{"formula": "ScRuNiSi2", "sg": "I-4m2", "case": "(100) surface, 9.6 Å film", "xc": "optPBE-vdW", "work function [eV]": 4.66}
{"formula": "La3CoBi", "sg": "I4/mcm", "case": "(100) surface, 3.7 Å thin film", "xc": "HSE", "work function [eV]": 2.18}
{"formula": "ZnAl", "sg": "P4/mmm", "case": "(110) surface, 7.9 Å thin film", "xc": "r²SCAN", "work function [eV]": 4.58}
{"formula": "LiRuO3", "sg": "P21/m", "case": "(001) surface, 14.2 Å thin film", "xc": "r2SCAN+rVV10", "work function [eV]": 6.03}
{"formula": "Ta5W4Al", "sg": "P4/mmm", "case": "(110) surface, 9.2 Å film", "xc": "HSE12s", "work function [eV]": 4.96}
{"formula": "Ba2SrAg", "sg": "R3m", "case": "(11-20) surface, 6.8 Å thin film", "xc": "HISS", "work function [eV]": 2.46}
{"formula": "FePd2O6", "case": "2D sheet", "xc": "r2SCAN+rVV10", "remark": "doubtful: the cell's symmetry or starting geometry may have kept it from a lower structure", "work function [eV]": 7.22}
{"formula": "Mo3N2", "sg": "R-3c", "case": "(10-11) surface, 4.2 Å thin film", "xc": "r2SCAN+SOC", "work function [eV]": 3.76}
{"formula": "IrCoPtAl", "sg": "P4mm", "case": "(110) surface, 5.9 Å thin film", "xc": "SCAN+rVV10", "work function [eV]": 5.04}
{"formula": "IrGe4", "sg": "Ccce", "case": "(001) surface, 5.7 Å thin film", "xc": "r2SCAN+SOC", "work function [eV]": 4.26}
{"formula": "ZrTiSi", "sg": "P4/nmm", "case": "(100) surface, 3.8 Å thin film", "xc": "WC", "work function [eV]": 3.05}
{"formula": "Ca2Mg3Au2Ga", "sg": "Cm", "case": "(010) surface, 6.5 Å thin film", "xc": "GGA-PBEsol", "work function [eV]": 3.32}
{"formula": "CaMn2Bi2", "sg": "P21/m", "case": "(010) surface, 4.0 Å film", "xc": "LDA", "remark": "not the ground state", "work function [eV]": 4.30}
{"formula": "AgSn4Se5", "sg": "I4/m", "case": "(110) surface, 13.0 Å thin film", "xc": "BLYP", "work function [eV]": 4.24}
{"formula": "FeCuAl", "sg": "P4/nmm", "case": "(100) surface, 5.8 Å thin film", "xc": "SCAN+rVV10", "work function [eV]": 4.01}
{"formula": "Pd2Ni6N", "case": "thin film exposing the (111) face, thickness t ≈ 8 Å (ordered-cell indices), Cu substitution at the outermost Ni sites", "xc": "rVV10", "work function [eV]": 5.23}